DFT results

DFT-HSE06 run on Y₃Sc₂GaSe₆ in Cm finished: E_form = -1.66 eV/atom
DFT-PBEsol run on Ca2PdZn4Si3 in P-4m2, Cd substituting for Ca, 1 in 8 finished: substitution energy = 2.37 eV
DFT-PBEsol run on YCu₂Si₂ in Fmmm finished: incompressibility = 129 GPa
DFT-PBEsol run on Nb₈In(110) in I4/mmm, 20.8 Å film finished: WF = 4.65 eV
DFT-r2SCAN run on AgAl₈(101) in I4/mmm, 10.9 Å film finished: DOS within ~0.2 eV of E_F = 0.435 states/eV per atom
DFT (LDA) run on Pt3CuAl2 in P4/mmm, Ag substituting for Cu, 1 in 4 (remark: doubtful: it includes the strain energy of another functional's geometry) finished: substitution energy = 0.42 eV
DFT-PBEsol run on Pd₂Ga₂Cd in P-3m1 finished: DOS within ~0.4 eV of E_F = 0.386 states/eV per atom
r2SCAN0 run on BaLaNiRuO₆ in I-4, Cr at the Ru position (CrRu), 1 in 4 finished: calculated energy gap between occupied and unoccupied states = 2.813 eV, net spin magnetic moment per cell = 18 μ_B, largest atomic spin magnetic moment = 1.908 μ_B
DFT-PBEsol run on ordered Mo₁.₅W₁.₅Si in R32 finished: DOS within ~0.4 eV of E_F = 0.454 states/eV per atom, Hill shear modulus = 144.2 GPa, VRH Young's modulus = 369.6 GPa, highest phonon frequency at q = 0 for the cell used in the calculation = 334.3 cm^-1, Mo₃Si–W₃Si mixing energy (Pm-3n endmembers as reference) = -4.360 meV/atom, Poisson's ratio (Hill) = 0.282
DFT-r2SCAN run on MoSi2-type Ti2Pd in I4/mmm, V substituting for Ti, 10% V (remark: doubtful: the average over energy may be far from the value at the Fermi level itself, and can even change the other way) finished: DOS within ~0.4 eV of E_F = 0.788 states/eV per atom
HSE03 run on ordered Mg₀.₂Cd₀.₈Se₀.₄Te₀.₆ in R3m finished: calculated lowest direct band-gap energy E_dir = 1.037 eV, harmonic mean of the directional hole effective masses = 0.313 mₑ
DFT-PBEsol run on ordered Hg₀.₇₅Zn₀.₂₅S₀.₅Se₀.₅ in Cmm2, neutral S vacancy (VS), 32-atom cell, from the pure elements finished: ΔE_f = 1.66 eV
DFT-PBEsol run on YSeO₃F(001) in P2₁/c, 3.5 Å film finished: electron affinity (EA) = 2.89 eV
SG4 run on alpha-Zn₃P₂ in P4₂/nmc, Te at the P position (TeP) (site 1 of 3), 1 in 16 finished: calculated largest eigenvalue gap in the neighborhood of the Fermi level = 0.312 eV, calculated energy gap between occupied and unoccupied states = 0.000 eV; vs observed: undoped Zn3P2 (tetragonal, P42/nmc): band gap 1.5 eV (direct)
B3PW91 run on YIrZn₄ in F-43m, neutral Ir vacancy (VIr), 24-atom cell finished: calculated energy gap between occupied and unoccupied states = 0.000 eV
DFT-r2SCAN run on LaTeO₄F in C2/m, neutral Te vacancy (VTe), 28-atom cell, from the pure elements finished: ΔE_f = 6.02 eV